- Pm-3m TlBr(110) on Pm-3m BaSnO3(110), fit 2: r2SCAN+rVV10 with HSE06 band edges valence band offset E_v(film) − E_v(substrate) 1.26 eV, conduction band offset E_c(film) − E_c(substrate) 0.529 eV
- Pm-3m Sr3BiN(110) on F-43m ZnS(110): r2SCAN+rVV10 work of separation W_sep 0.753 J/m², shortest film–substrate distance 2.58 angstrom, interface dipole Δ -2.12 eV
- Fm-3m Cs2PbCl6(111) on P63/mmc MoTe2(0001): r2SCAN+rVV10 with HSE06 band edges valence band offset E_v(film) − E_v(substrate) -1.98 eV, conduction band offset E_c(film) − E_c(substrate) -0.767 eV
- AlGaAs₂(001)/lanthanum interface: DFT (r2SCAN) γ_int -3.17 J/m²
- tetragonal iridium oxide (100) covered by tungsten(110) (Im-3m): r2SCAN+rVV10 work of separation W_sep 5.02 J/m², shortest film–substrate distance 2.03 angstrom, contact potential difference -1.18 eV
- 2D heterostructure PbFI/palladium diselenide: r2SCAN+rVV10 with HSE06 band edges (remark: this method failed a lab check: barrier for holes) valence band offset E_v(bottom layer) − E_v(top layer) 1.03 eV
- interface of calcium hafnate with LaGa₀.₂₅Sc₀.₇₅O₃, pseudomorphic on SrTiO₃(001): a dielectric-dependent hybrid + SOC valence band offset E_v(first layer) − E_v(second layer) -0.463 eV, computed bandgap of the first layer 6.71 eV, computed bandgap of the second layer 6.41 eV
- β-Al0.25In0.5Ga1.25O3/β-In0.25Ga1.75O3 on β-In0.5Ga1.5O3(001): a dielectric-dependent hybrid + SOC (remark: this method failed a lab check: barrier for holes) valence band offset E_v(first layer) − E_v(second layer) 0.104 eV
- orthorhombic yttrium fluoride (010) covered by cubic Ti₃AlC(100): r2SCAN+rVV10 (remark: this method failed a lab check: work of separation) work of separation W_sep 0.798 J/m²
- rhombohedral CaSnF₆(01-12) on hexagonal indium nitride (10-10): r2SCAN+rVV10 with HSE06 band edges valence band offset E_v(film) − E_v(substrate) -4.77 eV, conduction band offset E_c(film) − E_c(substrate) 2.51 eV
- cubic cobalt(110)/hexagonal molybdenum ditelluride (0001) contact: r2SCAN+rVV10 with HSE06 band edges (remark: this method failed a lab check: a barrier's change between two metals on one substrate) n-SBH 0.407 eV, p-SBH 0.801 eV
- P4/nmm NdOCl(001) on I-42d CdSnP2(100): r2SCAN+rVV10 work of separation W_sep 0.509 J/m², shortest film–substrate distance 3.09 angstrom, interface dipole Δ 0.229 eV
- tetragonal digallium pentatelluride (100) on cubic calcium fluoride (111): r2SCAN+rVV10 with HSE06 band edges valence band offset E_v(film) − E_v(substrate) 3.82 eV, conduction band offset E_c(film) − E_c(substrate) -4.18 eV
- Rh2Ge on SiGe(001): r2SCAN with HSE06 band edges n-SBH 0.940 eV, p-SBH 0.0946 eV
- P6/mmm LaCu2(10-11) on Cmcm InPO4(011): r2SCAN+rVV10 (remark: this method failed a lab check: work of separation) work of separation W_sep 2.13 J/m²
- LaOCl on ZrNI: r2SCAN+rVV10 interfacial binding energy (E_b) 12.1 meV Å⁻², interlayer distance 3.53 angstrom, interface dipole Δ -0.0293 eV
- tetragonal Nb₄N₅(001)/cubic RuGe(100) contact: r2SCAN+rVV10 with HSE06 band edges (remark: this method failed a lab check: a barrier's change between two metals on one substrate) n-SBH 0.349 eV, p-SBH 0.200 eV
- tetragonal cadmium diarsenide (110) covered by tetragonal titanium aluminide (101): r2SCAN+rVV10 (remark: this method failed a lab check: work of separation) work of separation W_sep 1.96 J/m²
- orthorhombic tetraindium triselenide (010) covered by hexagonal carbon(0001): r2SCAN+rVV10 (remark: this method failed a lab check: work of separation) work of separation W_sep 0.173 J/m²
- chromium trioxide (CrO₃) (Ama2): r2SCAN+rVV10 r2SCAN+rVV10 work of adhesion W_ad with Au(111) 0.32 J/m²
- I4/mmm WSi2(001) on P-3m1 ZrSe2(0001): r2SCAN+rVV10 (remark: this method failed a lab check: work of separation) work of separation W_sep 0.757 J/m²
- Heusler ScNi₂In: DFT (r2SCAN) computed energy gap 0.00 eV
- trigonal zirconium disulfide (0001) covered by orthorhombic SrCaGe(001): r2SCAN+rVV10 work of separation W_sep 1.08 J/m², shortest film–substrate distance 2.79 angstrom, interface dipole Δ -2.84 eV
- 2D heterostructure CaFI/tungsten diselenide: HSE06 with r2SCAN's spin-orbit shift computed bandgap of the bottom layer 1.72 eV, computed bandgap of the top layer 5.25 eV